First-principles data

r2SCAN+U predicts that K2NaUCl6 [P21/c] has an energy above hull of 27 meV/atom and a density of 3.09 g/cm³.
r2SCAN+rVV10 gives La3SbN [Cmmm] a plasma frequency of 2.73 eV, a rms Fermi velocity of 3.51 ×10⁵ m/s, a resistivity times mean free path of 24.6 ×10⁻¹⁶ Ω m², a lowest plasma frequency of 2.02 eV, a highest plasma frequency of 3.47 eV and a resistivity times mean free path along best axis of 15.5 ×10⁻¹⁶ Ω m².